First-principles data

Task: estimate the HSE06 result for the (101) surface plane of tetragonal TaPt (#123) (t_film = 9.2 Å) (remark: doubtful: it includes the strain energy of another functional's geometry).
Answer: surface energy 2.48 J m⁻²

Task: estimate the GGA-PBEsol result for chlorine at the tellurium position (ClTe) in hexagonal Sc2TeSe (#194) (1 in every 8 substituted).
Answer: substitution energy E_sub 0.29 eV

Task: estimate the r²SCAN result for Hg3Mg6SeS5Te3 (P31m).
Answer: CBM effective mass 0.14 m_e

Q: What does PET-OMat-S (machine-learned potential) give for Fe5Ag3PtNi (Pmm2)?
A: The G_Hill is 30.98 GPa, the Hill-averaged Young's modulus is 85.41 GPa, the highest Γ-point phonon frequency of the simulation cell is 249.3 cm-1, the VRH Poisson's ratio is 0.379, the polycrystalline longitudinal elastic wave velocity vl is 3.957 km s⁻¹ and the vt (polycrystal) is 1.749 km s⁻¹.